r²SCAN predicts that NiCu8Zn3 (Pm) has a single-crystal elastic constant C11 of 182 GPa, a single-crystal elastic constant C12 of 133 GPa, a single-crystal elastic constant C13 of 139 GPa, a single-crystal elastic constant C22 of 242 GPa, a single-crystal elastic constant C23 of 76.6 GPa and a single-crystal elastic constant C33 of 242 GPa. r²SCAN predicts that Na2Y3Te4O12Cl3 (#15) has a single-crystal elastic constant C44 of 26.5 GPa, a single-crystal elastic constant C55 of 37.3 GPa, a single-crystal elastic constant C66 of 25.8 GPa, a single-crystal elastic constant C15 of -17.1 GPa, a single-crystal elastic constant C25 of -4.4 GPa and a single-crystal elastic constant C35 of -15.3 GPa. r2SCAN+U gives La2NiO4 (I4/mmm) a single-crystal elastic constant C11 of 293 GPa, a single-crystal elastic constant C12 of 62.9 GPa, a single-crystal elastic constant C13 of 110 GPa, a single-crystal elastic constant C33 of 289 GPa, a single-crystal elastic constant C44 of 74.3 GPa and a single-crystal elastic constant C66 of 56.5 GPa. r²SCAN gives Fe3Zr2Ge (#194) a single-crystal elastic constant C11 of 290 GPa, a single-crystal elastic constant C12 of 72.4 GPa, a single-crystal elastic constant C13 of 60.1 GPa, a single-crystal elastic constant C33 of 258 GPa and a single-crystal elastic constant C44 of 69.3 GPa.